gaseous AlMeCl2(NHMe2) by PBE0-D3(BJ) -> Al-L bond length (L bound through C) 1.947 angstrom, Al-L bond length (L bound through Cl) 2.141 angstrom, Al-L bond length (L bound through N) 2.019 angstrom, IAO partial charge of the central Al atom 1.00 e, atoms-in-molecules (AIM) charge of the central Al atom 2.40 e